DFT results

3-layer H-MoTe$_2$ with AbA BaB AbA stacking (anion positions in capital letters, lowest atomic plane first) was studied in rev-vdW-DF2 (remark: not checked against measurements; sensitive to the choice of valence shells), where its interlayer binding energy per unit area per interface equals 24.01 meV Å⁻².
Within optB86b-vdW, a 5-layer stack of BN in Ab Ba Cb Ba Ab stacking (anion positions in capital letters, lowest atomic plane first) (remark: not checked against measurements; this method probably binds layers somewhat too strongly) is found to have an interlayer binding energy per unit area per interface of 25.44 meV Å⁻².